Compound; Functional; Result
film of Fm-3m ScS(100) on F-43m TaRuSb(110); r2SCAN+rVV10; "shortest interatomic distance across the interface 2.50 Å; interface dipole -1.15 eV"
film of Pbam Y4C5(100) on Fm-3m AgCl(110); r2SCAN+rVV10; "shortest interatomic distance across the interface 2.30 Å; interface dipole -1.67 eV"
film of P-6m2 WN(0001) on P6_322 BaAl2O4(0001); r2SCAN+rVV10; "shortest interatomic distance across the interface 2.07 Å; interface dipole 2.26 eV"
film of P2_1/c MoO2(010) on I-42d SiO2(101); r2SCAN+rVV10; shortest interatomic distance across the interface 1.64 Å